a layer of atomic N on the Al-terminated NiAl(100) surface, 4.5 N atoms/nm² by BEEF-vdW on rescaled rev-vdW-DF2 geometries (remark: the same calculation in rev-vdW-DF2 missed its lab check on pure metals; the clean slab may be magnetic) => E<sub>ads</sub> per N atom vs. gas-phase NH<sub>3</sub> − (3/2) H<sub>2</sub>, negative when exothermic -0.37 eV
chemisorbed atomic N layer on the W(110) surface, 10.5 at./nm² of N by BEEF-vdW on rescaled rev-vdW-DF2 geometries (remark: the same calculation in rev-vdW-DF2 missed its lab check on pure metals) => E<sub>ads</sub> per N atom vs. gas-phase NH<sub>3</sub> − (3/2) H<sub>2</sub>, negative when exothermic -0.54 eV